First-principles data

[r²SCAN+rVV10] Rb3NaBe2F8 (P-3m1), Li substituting for Be, 25% Li: total spin moment per cell = 1 Bohr magnetons, maximum local spin moment = 0.244 Bohr magnetons
[r²SCAN+D3(BJ)] MgZnGa(11-20) slab (P-6m2, no. 187), thickness t = 8.7 Å: surface energy γ = 1.10 J/m²
[r2SCAN meta-GGA] KNCO (R3m, no. 160): computed bandgap energy = 4.87 eV
[rev-vdW-DF2] YZr2Ga, (110)-oriented slab, thickness ≈ 8 Å, indices referred to the ordered cell: E_vac − E_F = 3.36 eV
[r2SCAN meta-GGA] Ni4Cu3Al7 (Amm2, no. 38), Zn atom occupying a Ni lattice site (ZnNi) (site 3 of 4), 25% Zn-doped: lattice constant a = 2.788 Å, b-axis lattice constant = 4.157 Å, lattice parameter c = 31.00 Å, average distance from the dopant site to its 8 nearest neighbors = 2.637 Å, atomic volume change ΔΩ/Ω_0 = 5.267 %
[DFT (PBEsol)] HfNb3WC5 (R3m, no. 160), Ti atom occupying a Hf lattice site (TiHf), substitution level 1/4 (remark: doubtful: the cells may differ in a second way, such as a distortion that only some of them made, so their differences needn't come from the stated change): density of electronic states g(E) within roughly 0.4 eV on either side of the Fermi level = 0.334 states/eV per atom
[r2SCAN meta-GGA] NaSr3RuO6 (R-3c, no. 167), Mn atom occupying a Ru lattice site (MnRu), substitution level 1/4 (remark: not the ground state): total spin moment per cell = 11 Bohr magnetons, maximum local spin moment = 2.643 Bohr magnetons
[DFT-LDA] Ca2Mg3Zn(10-10) slab (P63/mmc, no. 194), thickness t = 15.9 Å: E_vac − E_F = 3.08 eV
[WC] LiCu2TaSe4 (P-42m, no. 111): effective mass of electrons = 0.96 m_e
[SCAN+rVV10] Ge2Si3 (I-4m2, no. 119), neutral Ge interstitial (Ge_i), 50-atom simulation cell, Si-rich chemical potentials (remark: doubtful: it includes the strain energy of another functional's geometry): formation enthalpy = 4.03 eV
[HSE06 hybrid DFT] YPt2Ga, (10-10) film, about 11 Å thick (on the ordered crystal's own axes), with Ni for the outermost Pt: density of electronic states g(E) within roughly 0.2 eV on either side of the Fermi level = 0.426 states/eV per atom
[r²SCAN+D3(BJ)+SOC] Cs5HBr4(001) slab (I4/mmm, no. 139), thickness t = 17.6 Å (remark: doubtful: it includes the strain energy of another functional's geometry): surface energy γ = 0.14 J/m²
[HSE12s] molybdenum, (001)-oriented slab, ca. 8 Å thick, outermost molybdenum exchanged for iron: magnetization M = 0.51 Bohr magnetons per atom
[HSE06 hybrid DFT] YAuCuIn, (110)-oriented slab, ca. 10 Å thick, outermost gold exchanged for silver: E_vac − E_F = 3.93 eV
[sX-LDA] MnSbS2Cl(010) slab (Pnma, no. 62), thickness t = 7.5 Å (remark: not the ground state): magnetization M = 1.00 Bohr magnetons per atom
[SevenNet-l3i5 (machine-learned potential)] V5Ir4Pt(110) slab (P4/mmm, no. 123), thickness t = 7.7 Å: surface energy γ = 2.54 J/m²
[GAM] KZnP(11-20) slab (P63/mmc, no. 194), thickness t = 4.0 Å (remark: doubtful: it includes the strain energy of another functional's geometry): surface energy γ = 0.33 J/m²
[SOGGA11] V4W3Mn (P4/mmm), neutral W vacancy (8-fold site), 32-atom cell: density of electronic states g(E) within roughly 0.4 eV on either side of the Fermi level = 0.821 states/eV per atom
[rMS-RPBEl] iron(111) slab (Fm-3m, no. 225), thickness t = 11.8 Å: density of electronic states g(E) within roughly 0.2 eV on either side of the Fermi level = 1.113 states/eV per atom, spin polarisation near the Fermi level = -70.60 %, maximum local spin moment = 2.892 Bohr magnetons
[HSE06 hybrid DFT] V2NiSi2 (C2/m, no. 12) (remark: doubtful: it relaxed to a cell whose proportions differ from the given one's by over 8%): density of electronic states g(E) within roughly 0.4 eV on either side of the Fermi level = 0.315 states/eV per atom
[r2SCAN meta-GGA] Ti2TaNbO8 (Cm, no. 8): lattice constant a = 12.24 Å, b-axis lattice constant = 3.939 Å, lattice parameter c = 6.633 Å
[r²SCAN+D3(BJ)] 1T-niobium disulfide (P-3m1, no. 164), Bi atom occupying a S lattice site (BiS), substitution level 1/18: density of electronic states g(E) within roughly 0.4 eV on either side of the Fermi level = 0.459 states/eV per atom
[DFT (PBEsol)] Au2SnBi(11-20) slab (P-6m2, no. 187), thickness t = 4.5 Å: surface energy γ = 0.59 J/m²
[PBEsol+D3] Al6AsSb5 (C2), (100) surface, 12.9 Å film (remark: doubtful: it includes the strain energy of another functional's geometry): surface energy γ = 0.74 J/m²
[CAM-B3LYP] cadmium ferrite (I41/amd, no. 141), neutral vacancy on the O sublattice (VO), 28-atom supercell: total spin moment per cell = 0.000 Bohr magnetons, maximum local spin moment = 4.188 Bohr magnetons
[rVV10] Hf3S3Se2Te (P3m1, no. 156), P atom occupying a Te lattice site (PTe), substitution level 1/4: density of electronic states g(E) within roughly 0.4 eV on either side of the Fermi level = 0.149 states/eV per atom
[DFT (PBEsol)] ScTaCo2Bi2 (Pmn21, no. 31): computed lowest direct band-gap energy E_dir = 0.790 eV
[DFT (PBEsol)] YV6Sn6 (P6/mmm, no. 191): density of electronic states g(E) within roughly 0.4 eV on either side of the Fermi level = 0.635 states/eV per atom
[HSE06 hybrid DFT] NiBiF5 (C2/c), Si substituting for Bi, 1 in 4 (remark: not the ground state): computed max. energy gap near E_F = 3.169 eV, computed energy gap between occupied and unoccupied states = 0.227 eV, total spin moment per cell = 7 Bohr magnetons, maximum local spin moment = 1.792 Bohr magnetons
[optB86b-vdW] niobium digermanide (P3212, no. 153), Zr atom occupying a Nb lattice site (ZrNb), substitution level 1/9: density of electronic states g(E) within roughly 0.4 eV on either side of the Fermi level = 0.340 states/eV per atom
[r²SCAN+D3(BJ)] BiSb3S2Se2Te2 (Pm, no. 6): formation energy per atom = -0.26 eV/atom
[r2SCAN meta-GGA] ReTe2, sheet: ionization potential = 4.80 eV